{"compound": "EuNi2SiP", "space_group": "I4mm, No. 107", "method": "r2SCAN", "band centre from the Fermi level (filled shells, Si 3p) [eV]": -3.62, "electrons per atom (filled shells, P 3p)": 3.7, "band centre from the Fermi level (filled shells, P 3p) [eV]": -4.40}
{"compound": "LaMgSb3", "space_group": "Pbcm", "method": "r2SCAN+rVV10", "band centre from the Fermi level (filled shells, Sb 5p) [eV]": -2.74}
{"compound": "Ba2In3Bi2", "space_group": "C2/m, No. 12", "method": "r2SCAN+rVV10", "band centre from the Fermi level (filled shells, Bi 6s) [eV]": -10.92, "electrons per atom (filled shells, Bi 6p)": 3.8, "band centre from the Fermi level (filled shells, Bi 6p) [eV]": -2.32}
{"compound": "Pu2Tc2Ge2C", "space_group": "C2/m", "method": "r2SCAN", "band centre from the Fermi level (filled shells, Ge 4s) [eV]": -9.11, "electrons per atom (filled shells, Ge 4p)": 2.7, "band centre from the Fermi level (filled shells, Ge 4p) [eV]": -3.10, "electrons per atom (filled shells, C 2p)": 3.0, "band centre from the Fermi level (filled shells, C 2p) [eV]": -3.95}
{"compound": "Ti2Nb4C3As3", "space_group": "C2/c, No. 15", "method": "r2SCAN", "band centre from the Fermi level (filled shells, As 4s) [eV]": -11.71, "electrons per atom (filled shells, As 4p)": 3.6, "band centre from the Fermi level (filled shells, As 4p) [eV]": -3.80}
{"compound": "AgSn2Se4", "space_group": "I-4, No. 82", "method": "r2SCAN+rVV10", "band centre from the Fermi level (filled shells, Se 4p) [eV]": -3.51}
{"compound": "Ag2SnSe3", "space_group": "Imm2, No. 44", "method": "r2SCAN+rVV10", "band centre from the Fermi level (filled shells, Se 4p) [eV]": -3.31}
{"compound": "ordered Y3GeSe1.5S0.5", "space_group": "C2/m, No. 12", "method": "r2SCAN", "band centre from the Fermi level (filled shells, Se 4p) [eV]": -4.71, "electrons per atom (filled shells, S 3p)": 4.7, "band centre from the Fermi level (filled shells, S 3p) [eV]": -5.26}